Calculated properties

crystal, space group, system, functional, optical absorption threshold at 10 per micron [eV], R at 589 nm [%], n(589 nm), imaginary refractive index (589 nm), n(193 nm), imaginary refractive index (193 nm), measured
MgGa2GeO6, "R3, No. 146", at the lattice parameters of MgGa2SnO6, DFT-HSE06, 5.103, 9.739, 1.907, 0.000, 2.163, 0.319, -
Ag2HgSiS2Te2, "Aem2, No. 39", -, DFT-r2SCAN, 1.975, 32.53, 3.510, 0.684, 1.820, 1.717, -
Ni2In-type SrF2, P63/mmc, at 12 GPa, AM05, 7.804, 6.086, 1.655, 0.000, 1.827, 0.000, SrF2 (Fm-3m) at ambient pressure: refractive index 1.44 (nominal over transparency range)
Al2SSeTe, "P1, No. 1", "P1 ordering, 52% unlike pairs", DFT-HSE06, 3.976, 18.47, 2.508, 0.000, 2.460, 1.960, -
scandium tantalum niobium oxide Sc2TaNbO8, "P2, No. 3", -, DFT-r2SCAN, 4.485, 15.58, 2.304, 0.000, 2.357, 1.607, -
calcium lithium phosphide CaLi4P2, "R-3m, No. 166", -, DFT-HSE06, 3.065, 23.68, 2.896, 0.000, 1.993, 1.982, -
Ag2HgGeTe4, "Pmn21, No. 31", -, mBJ, 1.572, 30.98, 3.254, 0.872, 1.510, 1.895, -
francium nickel fluoride Fr2NiF6, "Fm-3m, No. 225", -, DFT-r2SCAN, 3.110, 7.962, 1.786, 0.000, 1.137, 0.008, -
In4GaB2P7, Imm2, +2% biaxial strain in the (010) plane, DFT-r2SCAN, 2.272, 34.99, 3.865, 0.335, 1.485, 2.679, -
Zn2AlBiO6, R3, -, DSH, 3.660, 15.07, 2.269, 0.000, 1.906, 0.552, -
chalcopyrite CuBSe2, I-42d, +0.5% biaxial strain in the (100) plane, DFT-r2SCAN, 2.684, 30.07, 3.428, 0.003, 2.706, 1.745, -
yttrium scandium aluminum nitride YScAl2N4, "I-4m2, No. 119", -, DFT-HSE06, 3.760, 19.67, 2.594, 0.001, 2.616, 1.049, -